Calculated properties

Formula & Space group & Case & Method & Remark & Result & experiment \\
\hline
AlBiFe2O6 & No. 146 & - & revTPSS & - & average electron effective mass 1.61 mₑ & - \\
BiS3Sb & No. 5 & +1.2% biaxial strain parallel to (100) & DFT (PBE) & - & average electron effective mass 0.49 mₑ & - \\
BrNTa4 & No. 99 & - & MACE-MPA-0 (machine-learned potential) & - & bulk modulus K 81 GPa & - \\
AuNi5Zn6 & No. 47 & +1% biaxial strain parallel to (100) & DFT-LDA & - & mean density of states in a window of roughly ±0.4 eV centred on EF 0.355 states/eV per atom; total energy per atom referenced to zero strain 1.060 meV atom⁻¹; average in-plane stress (tensile positive) 1.145 GPa & - \\
c-N4Zr3 & - & - & GLLB-SC & - & average electron effective mass 0.42 mₑ & - \\
YGaN2 & R-3m & - & DFT (PBEsol) & - & cell volume per atom 11.8 Å3/atom & - \\
AgNbO3 & Pm-3m & on the lattice of AgWO3 & DFT (PBEsol) & - & calculated band gap Eg 1.43 eV & unstrained AgNbO3 (perovskite): band gap 2.8 eV \\
HfSSe & No. 156 & -2.4% biaxial strain parallel to (0001) & MACE-MPA-0+D3(BJ) (machine-learned potential) & without LO-TO splitting & highest Γ-point phonon frequency 324 1/cm & - \\
CGeSi2 & No. 156 & - & SCAN & - & cell volume per atom 15.3 Å3/atom & - \\
AgCl6Cs2In double perovskite & No. 225 & +3% biaxial strain parallel to (001) & GLLB-SC & - & calculated band gap Eg 2.28 eV & - \\
AlCNTi & No. 123 & constrained to the VTiCN lattice & DFT-LDA & - & mean density of states in a window of roughly ±0.2 eV centred on EF 0.061 states/eV per atom & - \\
CdMgTe3Zn & No. 156 & +1% biaxial strain parallel to (0001) & DFT (r2SCAN) & - & hole effective mass (harmonic mean over directions) 0.283 mₑ; total energy per atom referenced to zero strain 1.527 meV atom⁻¹; average in-plane stress (tensile positive) 0.743 GPa & - \\
LiCuIn2Te4 & I-4 & +2% biaxial strain in the (001) plane & DFT (PBEsol) & - & calculated Eg (direct) 0.536 eV & - \\
Ca2ClN & No. 166 & -1% [0001] uniaxial strain & DFT (PBEsol) & - & calculated Eg (direct) 2.218 eV & - \\
NiO & - & sheet, -2% biaxial strain in its plane & PW91 & - & magnetic moment per atom 0.52 μB/atom & - \\
ordered Zr0.5Hf0.5TaN2 & No. 65 & at 3 GPa & MACE-MPA-0 (machine-learned potential) & - & cell volume per atom 11.3 Å3/atom & - \\
O6Pb2SnTi & No. 25 & - & LAK & doubtful: it includes the strain energy of another functional's geometry & formation energy from the elements -2.20 eV per atom & - \\
ordered Ge1.5Si1.5Sb4 & No. 6 & - & DFT-LDA & doubtful & mean density of states in a window of roughly ±0.4 eV centred on EF 0.318 states/eV per atom & - \\
Nb2S8SnW & No. 12 & constrained to the WTi2SnS8 lattice & DFT (PBEsol) & - & calculated band gap Eg 0.00 eV & - \\
ordered Sn0.2Si0.8C & No. 119 & +3% biaxial strain parallel to (100) & GFN1-xTB (tight binding) & doubtful & hole effective mass (harmonic mean over directions) 0.828 mₑ & - \\
AgF3Li2 & No. 164 & - & HSE06@PBE & - & calculated Eg (direct) 4.099 eV & - \\
ordered Ge0.375Si0.625 & No. 156 & -2% biaxial strain parallel to (0001) & GW (G0W0@PBE) & - & calculated band gap Eg 0.60 eV & - \\
Al2GaO6Sc & No. 146 & +4.5% biaxial strain parallel to (0001) & DFT (PBE) & - & ε⊥ (normal to the (0001) plane) -2.769 % & - \\
ordered BaHf0.5Zr0.5O3 & No. 123 & at 6 GPa & vdW-DF & - & average electron effective mass 0.49 mₑ & - \\
CuNi2O4 & Fd-3m & +1.6% biaxial strain in the (001) plane & WC & doubtful & mean density of states in a window of roughly ±0.4 eV centred on EF 0.536 states/eV per atom; spin polarisation of the electronic states near the Fermi level 48.92 % & - \\
Pb3ZrNb2O9 & Cm & - & DFT (PBEsol) & - & mean density of states in a window of roughly ±0.4 eV centred on EF 0.304 states/eV per atom & - \\
CoPdSi4 & No. 166 & at 1.5 GPa & optB88-vdW & - & mean density of states in a window of roughly ±0.2 eV centred on EF 0.196 states/eV per atom & - \\
Ni2InSn & Fm-3m & -2% biaxial strain in the (001) plane & vdW-DF-cx & - & mean density of states in a window of roughly ±0.2 eV centred on EF 0.318 states/eV per atom; average vF 7.986 10⁵ m/s; total energy per atom referenced to zero strain 5.110 meV atom⁻¹; average in-plane stress (tensile positive) -2.504 GPa & - \\
CuSe3Ta & No. 38 & - & PET-OMAD-S (machine-learned potential) & - & formation energy from the elements -0.27 eV per atom & - \\
ReS8SnW2 & No. 156 & - & rev-vdW-DF2 & doubtful: it includes the strain energy of another functional's geometry & formation energy from the elements -0.56 eV per atom & - \\
AlCdGaS4 & - & sheet & hybrid DFT (HSE06) & - & calculated band gap Eg 0.00 eV & - \\
ordered YSc2.5Ga0.5N4 & No. 123 & - & DFT (r2SCAN) & without LO-TO splitting & highest Γ-point phonon frequency 655 1/cm & - \\